Calculated properties

crystal & system & method & remark & log10 of the net rate per site in s⁻¹, ignoring competing reactions (150 °C) & log10 of the net rate per site in s⁻¹, ignoring competing reactions (250 °C) & log10 of the net rate per site in s⁻¹, ignoring competing reactions (350 °C) \\
\hline
a-SiO2 slab with 4.1 surface OH per nm² & reaction O-H* + Ru(cymene)(chd) → O-Ru(chd)(cymene·H)* (Ru(cymene)(chd) = (1,3-cyclohexadiene)(p-cymene)ruthenium) at a full inhibitor layer of acetic acid (bound by AcOH + OH* → C2H3O2* + H2O; 3.4 per nm²), cell footprint 1.45 nm², gas pressure set to 10 Pa & transition-state theory on optB88-vdW//r2SCAN+rVV10 & not checked against measurements; an unconfirmed saddle; one patch of a glass that a learned potential made; the product can fall back, so it assumes a further step that takes 1 s; the slab has a lower form; with estimated vibrations & -27.2 & -25.1 & -23.7 \\